Simulation summary

DFT (PBE) gives YScSi2O7 (C2) (-1% equibiaxial strain in (001)) a longest Si–X distance (X = first-shell neighbor) of 1.647 Å and an out-of-plane strain normal to (001) of 1.043 %.